Relaxed structures from a DFT study of Pt on Al's site in Al2O3 (R-3c)

They can include metastable forms and reference structures, such as a clean host or a free molecule. Learned potentials proposed many of the starting structures, and made any amorphous part.

A periodic cell (Al75O114Pt, net moment 1 μB), relaxed in DD-r2SCAN (32.2% exact exchange):
190
Lattice="4.7188 10.8976 -4.2966 7.0782 -9.5354 -4.2966 -11.797 -1.3622 -4.2966" pbc="T T T"
O -0.73 -1.477 -11.801
O 1.634 0.112 -11.815
O -0.913 1.362 -11.816
Al -0.002 -0.001 -10.978
Al 0.004 -2.724 -10.496
Al -2.357 1.363 -10.503
Al 2.358 1.362 -10.515
O -1.633 -5.335 -9.668
O -3.803 -4.084 -9.665
O 0.915 -4.087 -9.661
O -1.634 -2.834 -9.665
O 3.083 -2.834 -9.664
O -3.992 -1.251 -9.669
O 5.441 -1.252 -9.669
O 0.724 -1.249 -9.663
O -1.445 0.002 -9.665
O 3.274 0 -9.675
O -3.99 1.253 -9.666
O 0.722 1.252 -9.673
O 5.443 1.252 -9.68
O -1.635 2.836 -9.669
O 3.081 2.836 -9.683
O -3.8 4.084 -9.665
O 0.913 4.09 -9.678
O -1.637 5.34 -9.665
Al 4.722 2.73 -8.859
Al -4.722 -5.443 -8.827
Al 0.002 -5.447 -8.828
Al -2.356 -1.361 -8.83
Al 2.363 -1.358 -8.838
Al 7.077 -1.364 -8.832
Al -4.712 2.726 -8.829
Al 0.002 2.728 -8.845
Al -2.363 6.808 -8.827
Al -4.719 -8.169 -8.351
Al -2.359 -4.086 -8.356
Al 2.358 -4.083 -8.354
Al -4.708 0.007 -8.353
Al 0.001 0.004 -8.354
Al 4.725 -0.002 -8.366
Al 9.438 -0.001 -8.351
Al -2.358 4.089 -8.356
Al 2.368 4.096 -8.369
Al -4.733 8.167 -8.344
O 4.012 1.478 -7.555
O 1.43 2.731 -7.554
O 4.03 4.004 -7.58
O -0.916 -9.538 -7.527
O -3.082 -8.283 -7.527
O -5.445 -6.7 -7.515
O -0.722 -6.701 -7.525
O -3.274 -5.444 -7.521
O 1.447 -5.446 -7.521
O -5.444 -4.197 -7.517
O -0.722 -4.197 -7.522
O 3.991 -4.192 -7.516
O -3.077 -2.615 -7.519
O 1.633 -2.61 -7.519
O 6.354 -2.613 -7.52
O -5.604 -1.373 -7.521
O -0.912 -1.359 -7.519
O 3.806 -1.362 -7.523
O 8.522 -1.358 -7.516
O -3.078 -0.109 -7.518
O 1.645 -0.1 -7.522
O 6.356 -0.11 -7.52
O -5.424 1.481 -7.514
O -0.726 1.477 -7.521
O 8.717 1.472 -7.516
O -3.265 2.728 -7.517
O 6.18 2.721 -7.529
O -5.438 3.977 -7.517
O -0.725 3.985 -7.521
O 8.717 3.976 -7.518
O -7.796 5.555 -7.514
O -3.083 5.558 -7.517
O 1.637 5.555 -7.522
O -5.632 6.804 -7.5
O -0.919 6.811 -7.519
O -3.087 8.062 -7.521
Al -7.077 -6.811 -6.682
Al -2.362 -6.808 -6.691
Al 2.359 -6.809 -6.685
Al -4.709 -2.731 -6.681
Al -0.007 -2.727 -6.681
Al 4.72 -2.722 -6.682
Al 9.441 -2.715 -6.683
Al -7.052 1.394 -6.662
Al -2.358 1.36 -6.68
Al 2.38 1.401 -6.744
Al 7.086 1.357 -6.683
Al -4.718 5.447 -6.677
Al 0.001 5.457 -6.683
Al 4.72 5.456 -6.694
Al -2.36 9.534 -6.689
Al 4.763 2.749 -6.251
Al 2.358 -9.531 -6.208
Al -4.722 -5.449 -6.208
Al 0 -5.448 -6.21
Al 4.713 -5.442 -6.205
Al -7.07 -1.365 -6.184
Al -2.361 -1.364 -6.207
Al 2.348 -1.379 -6.222
Al 7.085 -1.364 -6.21
Al -9.446 2.742 -6.198
Al -4.705 2.729 -6.206
Al -0.021 2.747 -6.226
Al -2.361 6.81 -6.206
Al 2.358 6.816 -6.211
Al 7.077 6.796 -6.206
O 3.102 2.779 -5.572
O 3.086 -8.062 -5.371
O 0.923 -6.811 -5.387
O 5.625 -6.81 -5.367
O -1.641 -5.554 -5.384
O 3.083 -5.557 -5.37
O 7.791 -5.55 -5.353
O -8.716 -3.987 -5.368
O -3.999 -3.978 -5.372
O 0.721 -3.98 -5.372
O 5.438 -3.974 -5.368
O -6.165 -2.728 -5.367
O -1.45 -2.731 -5.38
O 3.27 -2.724 -5.37
O -8.724 -1.478 -5.379
O -3.995 -1.476 -5.368
O 0.717 -1.478 -5.374
O 5.454 -1.479 -5.37
O -6.342 0.112 -5.35
O -1.647 0.107 -5.369
O 3.15 0.083 -5.419
O 0.855 1.344 -5.409
O -8.522 1.365 -5.38
O -3.803 1.364 -5.368
O 5.637 1.371 -5.375
O -6.348 2.62 -5.372
O -1.641 2.619 -5.371
O -3.994 4.2 -5.368
O 0.718 4.2 -5.373
O 5.459 4.206 -5.381
O -1.448 5.451 -5.368
O 3.283 5.475 -5.376
O 0.72 6.701 -5.374
O 5.445 6.697 -5.367
O 3.071 8.279 -5.358
O 0.906 9.535 -5.37
Al 2.368 4.121 -4.557
Al 4.717 -8.175 -4.53
Al -2.363 -4.086 -4.538
Al 2.356 -4.089 -4.531
Al -9.442 -0.001 -4.548
Al -4.713 0 -4.529
Al -0.034 -0.038 -4.501
Al 4.772 -0.012 -4.523
Al -2.36 4.09 -4.53
Al 4.708 8.156 -4.518
Al 2.366 -6.811 -4.065
Al -4.724 -2.726 -4.059
Al -0.006 -2.731 -4.052
Al 4.715 -2.726 -4.056
Al -7.076 1.358 -4.054
Al -2.362 1.364 -4.057
Pt 2.371 1.368 -4.083
Al -0.001 5.449 -4.055
Al 4.727 5.448 -4.066
O 1.643 -5.348 -3.224
O -0.92 -4.088 -3.227
O 3.808 -4.089 -3.221
O 1.632 -2.869 -3.215
O -3.098 -2.846 -3.22
O -5.442 -1.255 -3.222
O -0.797 -1.294 -3.228
O 3.994 -1.246 -3.223
O 1.301 -0.21 -3.156
O -3.282 0.003 -3.219
O -0.729 1.244 -3.221
O -5.441 1.256 -3.22
O 4.127 1.256 -3.175
O -3.084 2.837 -3.222
O 1.582 2.946 -3.178
O -0.925 4.092 -3.216
O 3.806 4.081 -3.24
O 1.64 5.368 -3.228
Al -2.389 -1.373 -2.382
Al 2.356 -1.406 -2.364
Al -0.033 2.719 -2.366
Al -0.015 -0.041 -1.882
O -1.647 -0.116 -1.064
O 0.717 1.466 -1.082
O 0.9 -1.393 -1.021

A periodic cell (Al75O114Pt, charge -1, net moment 2 μB), relaxed in DD-r2SCAN (32.2% exact exchange):
190
Lattice="4.7188 10.8976 -4.2966 7.0782 -9.5354 -4.2966 -11.797 -1.3622 -4.2966" pbc="T T T"
O -0.731 -1.475 -11.807
O 1.634 0.112 -11.823
O -0.913 1.365 -11.821
Al -0.001 -0.001 -10.983
Al 0.006 -2.725 -10.501
Al -2.358 1.363 -10.504
Al 2.359 1.362 -10.52
O -1.634 -5.329 -9.66
O -3.804 -4.074 -9.655
O 0.913 -4.091 -9.664
O -1.631 -2.831 -9.666
O 3.077 -2.839 -9.677
O 0.723 -1.254 -9.676
O 5.442 -1.25 -9.676
O -3.985 -1.25 -9.676
O -1.445 -0.003 -9.676
O 3.274 -0.001 -9.686
O -3.987 1.254 -9.666
O 0.721 1.25 -9.686
O 5.442 1.253 -9.676
O -1.638 2.84 -9.677
O 3.081 2.836 -9.686
O -3.804 4.084 -9.667
O 0.912 4.086 -9.676
O -1.64 5.34 -9.664
Al 0.002 -5.451 -8.828
Al -4.727 -5.433 -8.817
Al -2.356 -1.359 -8.829
Al 2.361 -1.359 -8.844
Al 7.073 -1.361 -8.829
Al -4.715 2.721 -8.828
Al 0.002 2.72 -8.844
Al 4.714 2.724 -8.844
Al -2.363 6.809 -8.828
Al -4.716 -8.161 -8.353
Al -2.355 -4.088 -8.354
Al 2.356 -4.087 -8.358
Al 0.004 0.005 -8.357
Al 4.712 0.001 -8.357
Al 9.436 0.004 -8.354
Al -2.358 4.088 -8.358
Al 2.361 4.08 -8.357
Al -4.732 8.17 -8.353
Al -4.719 -0.008 -8.348
O 3.812 -1.396 -7.567
O 1.644 -0.121 -7.552
O -0.756 1.481 -7.567
O 4 1.484 -7.552
O 1.432 2.722 -7.552
O 4.02 3.999 -7.567
O -0.916 -9.539 -7.527
O -3.079 -8.283 -7.527
O -5.449 -6.701 -7.506
O -0.721 -6.704 -7.525
O 1.447 -5.45 -7.52
O -3.271 -5.442 -7.51
O -5.444 -4.206 -7.513
O -0.719 -4.2 -7.52
O 3.984 -4.195 -7.518
O -3.063 -2.621 -7.514
O 1.629 -2.623 -7.526
O 6.355 -2.61 -7.521
O -5.559 -1.412 -7.528
O -0.91 -1.36 -7.521
O 8.518 -1.342 -7.514
O -7.53 -0.131 -7.452
O -3.079 -0.114 -7.521
O 6.35 -0.108 -7.521
O -5.409 1.487 -7.511
O 8.714 1.477 -7.52
O -3.265 2.732 -7.518
O 6.174 2.722 -7.526
O -5.441 3.979 -7.519
O -0.727 3.986 -7.526
O 8.714 3.978 -7.52
O -7.793 5.561 -7.513
O -3.084 5.557 -7.52
O 1.636 5.553 -7.521
O -5.63 6.804 -7.506
O -0.919 6.808 -7.52
O -3.086 8.061 -7.525
Al -7.081 -6.811 -6.682
Al -2.36 -6.811 -6.687
Al 2.36 -6.81 -6.682
Al -4.695 -2.743 -6.681
Al -0.003 -2.727 -6.679
Al 4.72 -2.722 -6.687
Al 9.44 -2.695 -6.681
Al -7.049 1.387 -6.668
Al -2.359 1.359 -6.687
Al 2.359 1.362 -6.661
Al 7.081 1.36 -6.679
Al -4.719 5.446 -6.682
Al 4.715 5.448 -6.687
Al -0.001 5.452 -6.679
Al -2.359 9.534 -6.686
Al 2.355 -9.53 -6.204
Al -4.723 -5.455 -6.204
Al 0 -5.451 -6.207
Al 4.708 -5.438 -6.208
Al -7.036 -1.359 -6.194
Al -2.358 -1.365 -6.205
Al 2.358 -1.384 -6.236
Al 7.078 -1.36 -6.205
Al -4.705 2.727 -6.208
Al -0.019 2.735 -6.236
Al 4.737 2.734 -6.236
Al -9.463 2.759 -6.194
Al -2.362 6.811 -6.207
Al 2.356 6.809 -6.205
Al 7.073 6.796 -6.208
O 3.186 0.032 -5.517
O 0.793 1.31 -5.517
O 3.097 2.743 -5.517
O 3.085 -8.062 -5.368
O 0.919 -6.814 -5.381
O 5.622 -6.805 -5.369
O -1.64 -5.56 -5.379
O 3.079 -5.56 -5.37
O -8.716 -3.989 -5.369
O -3.996 -3.984 -5.37
O 0.72 -3.986 -5.37
O 5.437 -3.974 -5.367
O -6.158 -2.732 -5.363
O -1.45 -2.736 -5.379
O 3.27 -2.738 -5.378
O -8.713 -1.479 -5.384
O -3.986 -1.481 -5.358
O 0.719 -1.49 -5.38
O 5.453 -1.484 -5.371
O -1.653 0.105 -5.371
O -8.52 1.367 -5.384
O -3.801 1.364 -5.367
O 5.648 1.368 -5.38
O -6.345 2.619 -5.369
O -1.647 2.623 -5.378
O -3.996 4.199 -5.37
O 0.709 4.207 -5.38
O 5.454 4.201 -5.378
O -1.453 5.455 -5.37
O 3.277 5.464 -5.371
O 0.714 6.709 -5.379
O 5.441 6.695 -5.367
O 3.069 8.277 -5.358
O 0.906 9.538 -5.37
O 7.783 -5.533 -5.318
O -6.324 0.112 -5.318
Al -9.438 -0.001 -4.562
Al 4.718 -8.171 -4.531
Al -2.359 -4.093 -4.533
Al 2.354 -4.09 -4.532
Al -4.702 -0.002 -4.52
Al -0.005 -0.01 -4.537
Al 4.728 0 -4.537
Al -2.36 4.092 -4.532
Al 2.353 4.094 -4.537
Al 4.708 8.158 -4.52
Al 2.36 -6.814 -4.061
Al -4.723 -2.729 -4.057
Al -0.007 -2.721 -4.052
Al 4.714 -2.722 -4.063
Al -7.07 1.352 -4.056
Al -2.355 1.363 -4.063
Al 4.717 5.443 -4.063
Al 0.006 5.452 -4.052
Pt 2.359 1.362 -3.963
O 1.639 -5.351 -3.222
O -0.919 -4.089 -3.224
O 3.806 -4.09 -3.222
O 1.632 -2.871 -3.214
O -3.098 -2.85 -3.218
O -5.437 -1.258 -3.214
O -0.803 -1.292 -3.231
O 3.997 -1.256 -3.226
O 1.292 -0.226 -3.155
O -3.28 0.005 -3.216
O -5.438 1.257 -3.209
O -0.727 1.252 -3.226
O -3.086 2.834 -3.222
O 1.518 3.08 -3.155
O -0.944 4.107 -3.214
O 3.807 4.089 -3.226
O 1.642 5.427 -3.231
Al -2.388 -1.375 -2.385
Al 2.366 -1.401 -2.371
Al -0.037 2.737 -2.371
Al -0.018 -0.039 -1.897
O -1.647 -0.113 -1.067
O 0.716 1.473 -1.087
O 0.899 -1.392 -1.022

A periodic cell (Al75O114Pt, net moment 1 μB), relaxed in r2SCAN:
190
Lattice="4.7594 10.9914 -4.332 7.1392 -9.6175 -4.332 -11.8986 -1.3739 -4.332" pbc="T T T"
O -0.736 -1.49 -11.897
O 1.648 0.113 -11.913
O -0.92 1.374 -11.913
Al -0.002 -0.001 -11.07
Al 0.004 -2.747 -10.58
Al -2.377 1.375 -10.587
Al 2.378 1.373 -10.6
O 3.302 0 -9.755
O 0.729 1.263 -9.753
O 5.49 1.263 -9.76
O 3.108 2.861 -9.764
O 0.921 4.126 -9.758
O -1.647 -5.381 -9.747
O -3.836 -4.119 -9.744
O 0.923 -4.122 -9.74
O -1.649 -2.859 -9.744
O 3.11 -2.858 -9.743
O -4.026 -1.261 -9.749
O 0.73 -1.26 -9.743
O 5.487 -1.263 -9.748
O -1.457 0.003 -9.744
O -4.024 1.264 -9.745
O -1.648 2.861 -9.748
O -3.832 4.12 -9.745
O -1.651 5.386 -9.744
Al -4.763 -5.489 -8.901
Al 0.002 -5.493 -8.902
Al -2.376 -1.373 -8.904
Al 2.383 -1.369 -8.913
Al 7.138 -1.376 -8.906
Al -4.752 2.749 -8.903
Al 0.003 2.751 -8.92
Al 4.762 2.753 -8.934
Al -2.383 6.867 -8.901
Al -4.759 -8.239 -8.417
Al -2.379 -4.121 -8.422
Al 2.378 -4.119 -8.42
Al -4.748 0.007 -8.42
Al 0.001 0.004 -8.42
Al 4.766 -0.001 -8.433
Al 9.519 -0.001 -8.418
Al -2.378 4.125 -8.422
Al 2.388 4.131 -8.435
Al -4.774 8.237 -8.411
O -0.925 -9.621 -7.589
O -3.108 -8.355 -7.589
O -5.492 -6.757 -7.576
O -0.728 -6.759 -7.587
O -3.303 -5.491 -7.583
O 1.459 -5.493 -7.583
O -5.491 -4.233 -7.579
O -0.728 -4.234 -7.584
O 4.025 -4.228 -7.578
O -3.104 -2.637 -7.581
O 1.646 -2.633 -7.581
O 6.409 -2.635 -7.581
O -5.651 -1.385 -7.583
O -0.92 -1.371 -7.581
O 3.839 -1.374 -7.585
O 8.595 -1.369 -7.578
O -3.104 -0.11 -7.58
O 1.659 -0.101 -7.585
O 6.411 -0.112 -7.582
O -5.47 1.495 -7.576
O -0.732 1.49 -7.583
O 4.047 1.491 -7.617
O 8.793 1.485 -7.578
O 6.234 2.744 -7.591
O -3.293 2.752 -7.578
O 1.442 2.755 -7.617
O -5.484 4.011 -7.579
O -0.731 4.02 -7.583
O 4.066 4.039 -7.643
O 8.793 4.01 -7.58
O -7.863 5.603 -7.575
O -3.11 5.607 -7.578
O 1.651 5.603 -7.584
O -5.68 6.862 -7.561
O -0.927 6.87 -7.58
O -3.114 8.131 -7.583
Al 2.401 1.413 -6.797
Al 4.761 5.502 -6.751
Al -7.138 -6.87 -6.739
Al -2.382 -6.867 -6.749
Al 2.38 -6.867 -6.742
Al -4.749 -2.754 -6.738
Al -0.008 -2.751 -6.737
Al 4.761 -2.745 -6.739
Al 9.522 -2.738 -6.74
Al -7.113 1.408 -6.719
Al -2.378 1.372 -6.736
Al 7.148 1.368 -6.74
Al -4.759 5.494 -6.734
Al 0.001 5.505 -6.739
Al -2.381 9.617 -6.746
Al 2.378 -9.613 -6.257
Al -4.762 -5.496 -6.257
Al 0 -5.495 -6.258
Al 4.753 -5.488 -6.254
Al -2.381 -1.376 -6.255
Al 2.366 -1.393 -6.272
Al 7.146 -1.376 -6.259
Al -4.745 2.753 -6.255
Al -0.023 2.774 -6.277
Al 4.807 2.772 -6.301
Al -2.381 6.869 -6.254
Al 2.379 6.874 -6.259
Al 7.138 6.854 -6.255
Al -7.13 -1.378 -6.232
Al -9.527 2.766 -6.245
O 3.129 2.807 -5.626
O 3.181 0.081 -5.471
O 0.857 1.353 -5.461
O 3.112 -8.132 -5.414
O 0.931 -6.87 -5.432
O 5.674 -6.868 -5.412
O -1.656 -5.602 -5.428
O 3.109 -5.605 -5.414
O 7.858 -5.598 -5.396
O -8.791 -4.021 -5.412
O -4.034 -4.012 -5.416
O 0.727 -4.014 -5.415
O 5.485 -4.008 -5.412
O -6.218 -2.752 -5.411
O -1.463 -2.755 -5.424
O 3.298 -2.748 -5.414
O -8.799 -1.491 -5.424
O -4.029 -1.488 -5.411
O 0.723 -1.492 -5.418
O 5.5 -1.492 -5.414
O -6.397 0.113 -5.393
O -1.661 0.108 -5.412
O -8.595 1.377 -5.426
O -3.835 1.376 -5.412
O 5.687 1.383 -5.42
O -6.403 2.643 -5.416
O -1.656 2.643 -5.415
O -4.028 4.237 -5.412
O 0.724 4.237 -5.417
O 5.507 4.242 -5.425
O -1.46 5.498 -5.412
O 3.311 5.521 -5.42
O 0.726 6.759 -5.418
O 5.492 6.755 -5.411
O 3.097 8.35 -5.402
O 0.914 9.617 -5.414
Al 4.758 -8.245 -4.569
Al -2.383 -4.122 -4.577
Al 2.376 -4.125 -4.57
Al -9.523 -0.001 -4.589
Al -4.753 -0.001 -4.568
Al 4.812 -0.011 -4.561
Al -2.381 4.126 -4.569
Al 2.389 4.153 -4.596
Al 4.749 8.226 -4.557
Al -0.032 -0.037 -4.54
Al 2.387 -6.87 -4.096
Al -4.765 -2.75 -4.09
Al -0.007 -2.755 -4.083
Al 4.755 -2.75 -4.088
Al -7.137 1.369 -4.085
Al -2.383 1.375 -4.088
Pt 2.391 1.381 -4.112
Al -0.001 5.496 -4.086
Al 4.768 5.495 -4.098
O 1.657 -5.394 -3.25
O -0.928 -4.123 -3.253
O -0.804 -1.306 -3.254
O 3.838 4.117 -3.266
O 1.654 5.415 -3.254
O 3.84 -4.124 -3.247
O -3.125 -2.871 -3.246
O 1.646 -2.894 -3.241
O -5.489 -1.266 -3.249
O 4.029 -1.257 -3.25
O 1.308 -0.218 -3.182
O -3.31 0.003 -3.245
O -5.488 1.266 -3.246
O -0.736 1.254 -3.247
O 4.172 1.266 -3.201
O -3.111 2.861 -3.248
O 1.591 2.98 -3.204
O -0.934 4.128 -3.242
Al -2.409 -1.386 -2.403
Al 2.379 -1.418 -2.387
Al -0.036 2.741 -2.387
Al -0.016 -0.042 -1.894
O -1.661 -0.117 -1.073
O 0.723 1.479 -1.092
O 0.908 -1.405 -1.029

A periodic cell (Al75O114Pt, charge -1, net moment 2 μB), relaxed in r2SCAN:
190
Lattice="4.7594 10.9914 -4.332 7.1392 -9.6175 -4.332 -11.8986 -1.3739 -4.332" pbc="T T T"
O -0.737 -1.488 -11.904
O 1.648 0.113 -11.921
O -0.921 1.377 -11.918
Al -0.001 -0.001 -11.076
Al 0.006 -2.748 -10.585
Al -2.379 1.375 -10.588
Al 2.379 1.373 -10.605
O 3.103 -2.863 -9.757
O -4.02 -1.26 -9.755
O 0.729 -1.265 -9.756
O 5.489 -1.261 -9.755
O -1.457 -0.003 -9.755
O 3.303 -0.001 -9.766
O 0.727 1.261 -9.766
O 5.489 1.264 -9.756
O -1.652 2.865 -9.757
O 3.107 2.86 -9.766
O 0.92 4.121 -9.756
O -1.648 -5.375 -9.739
O -3.837 -4.108 -9.734
O 0.92 -4.126 -9.743
O -1.645 -2.855 -9.746
O -4.022 1.265 -9.746
O -3.837 4.12 -9.746
O -1.654 5.387 -9.743
Al -4.768 -5.48 -8.891
Al 0.002 -5.498 -8.902
Al -2.376 -1.371 -8.904
Al 2.381 -1.37 -8.919
Al 7.133 -1.373 -8.904
Al -4.755 2.745 -8.903
Al 0.002 2.743 -8.919
Al 4.754 2.747 -8.919
Al -2.383 6.868 -8.902
Al -4.756 -8.231 -8.419
Al -2.376 -4.123 -8.42
Al 2.376 -4.122 -8.425
Al -4.76 -0.009 -8.414
Al 0.004 0.005 -8.424
Al 4.752 0.001 -8.424
Al 9.517 0.004 -8.42
Al -2.379 4.124 -8.425
Al 2.381 4.115 -8.424
Al -4.773 8.24 -8.419
O -0.924 -9.621 -7.589
O -3.106 -8.355 -7.589
O -5.496 -6.758 -7.567
O -0.727 -6.762 -7.586
O -3.3 -5.489 -7.572
O 1.459 -5.497 -7.582
O -5.49 -4.242 -7.575
O -0.725 -4.236 -7.582
O 4.018 -4.231 -7.58
O -3.089 -2.643 -7.576
O 1.643 -2.646 -7.588
O 6.41 -2.632 -7.582
O -5.607 -1.424 -7.588
O -0.918 -1.371 -7.583
O 3.845 -1.408 -7.63
O 8.591 -1.354 -7.576
O -3.106 -0.115 -7.582
O 1.658 -0.122 -7.614
O 6.405 -0.109 -7.583
O -5.456 1.5 -7.573
O -0.763 1.495 -7.63
O 4.035 1.497 -7.614
O 8.789 1.49 -7.582
O 1.445 2.746 -7.614
O 6.228 2.745 -7.588
O -3.294 2.756 -7.58
O -5.488 4.013 -7.581
O -0.734 4.021 -7.588
O 4.055 4.034 -7.63
O 8.789 4.012 -7.582
O -7.861 5.609 -7.575
O -3.111 5.605 -7.582
O 1.65 5.601 -7.583
O -5.679 6.863 -7.567
O -0.927 6.867 -7.582
O -3.113 8.131 -7.586
O -7.592 -0.133 -7.513
Al -7.142 -6.87 -6.739
Al -2.38 -6.869 -6.744
Al 2.381 -6.869 -6.739
Al -4.735 -2.766 -6.739
Al -0.004 -2.751 -6.736
Al 4.76 -2.746 -6.745
Al 9.521 -2.718 -6.739
Al -7.112 1.4 -6.725
Al -2.379 1.371 -6.745
Al 2.379 1.373 -6.713
Al 7.142 1.371 -6.736
Al -4.759 5.493 -6.739
Al -0.001 5.499 -6.736
Al 4.756 5.495 -6.745
Al -2.38 9.616 -6.744
Al 2.376 -9.612 -6.253
Al -4.763 -5.502 -6.253
Al 0 -5.498 -6.256
Al 4.749 -5.485 -6.257
Al -2.378 -1.376 -6.253
Al 2.377 -1.399 -6.287
Al 7.138 -1.371 -6.253
Al -4.745 2.75 -6.257
Al -0.021 2.762 -6.287
Al 4.781 2.758 -6.287
Al -2.382 6.87 -6.256
Al 2.376 6.867 -6.253
Al 7.133 6.855 -6.257
Al -7.097 -1.37 -6.242
Al -9.544 2.783 -6.242
O 3.215 0.029 -5.568
O 0.797 1.322 -5.568
O 3.125 2.769 -5.568
O 3.112 -8.132 -5.411
O 0.927 -6.873 -5.425
O 5.67 -6.864 -5.414
O -1.654 -5.607 -5.423
O 3.106 -5.608 -5.414
O 7.85 -5.581 -5.362
O -8.791 -4.023 -5.414
O -4.03 -4.018 -5.414
O 0.726 -4.02 -5.414
O 5.484 -4.008 -5.411
O -6.211 -2.756 -5.407
O -1.462 -2.76 -5.423
O 3.298 -2.762 -5.423
O -8.788 -1.492 -5.428
O -4.02 -1.494 -5.402
O 0.725 -1.502 -5.424
O 5.499 -1.496 -5.415
O -6.379 0.113 -5.362
O -1.666 0.107 -5.415
O -8.593 1.379 -5.428
O -3.834 1.376 -5.411
O 5.696 1.379 -5.424
O -6.4 2.642 -5.414
O -1.662 2.646 -5.423
O -4.03 4.235 -5.414
O 0.716 4.243 -5.424
O 5.502 4.237 -5.423
O -1.465 5.502 -5.414
O 3.305 5.51 -5.415
O 0.72 6.766 -5.423
O 5.488 6.753 -5.411
O 3.095 8.349 -5.402
O 0.915 9.62 -5.414
Al 4.759 -8.241 -4.57
Al -2.379 -4.128 -4.572
Al 2.374 -4.125 -4.571
Al -9.519 -0.001 -4.604
Al -4.742 -0.002 -4.559
Al -0.001 -0.006 -4.576
Al 4.764 0.002 -4.576
Al -2.38 4.127 -4.571
Al 2.374 4.124 -4.576
Al 4.749 8.228 -4.559
Al 2.38 -6.873 -4.093
Al -4.763 -2.752 -4.089
Al -0.007 -2.744 -4.082
Al 4.756 -2.745 -4.095
Al -7.13 1.364 -4.087
Al -2.375 1.374 -4.095
Al 0.007 5.499 -4.082
Al 4.757 5.49 -4.095
Pt 2.379 1.373 -3.992
O -0.927 -4.124 -3.25
O -0.809 -1.303 -3.256
O 4.032 -1.267 -3.253
O -0.734 1.262 -3.253
O 3.839 4.125 -3.253
O 1.655 5.473 -3.256
O 1.654 -5.397 -3.248
O 3.839 -4.125 -3.249
O -3.124 -2.874 -3.244
O 1.647 -2.896 -3.241
O -5.484 -1.269 -3.24
O 1.301 -0.23 -3.181
O -3.308 0.005 -3.243
O -5.485 1.268 -3.235
O -3.113 2.858 -3.249
O 1.529 3.109 -3.181
O -0.952 4.142 -3.241
Al -2.408 -1.387 -2.407
Al 2.389 -1.412 -2.393
Al -0.038 2.758 -2.393
Al -0.019 -0.04 -1.91
O -1.662 -0.114 -1.075
O 0.721 1.486 -1.096
O 0.907 -1.403 -1.03
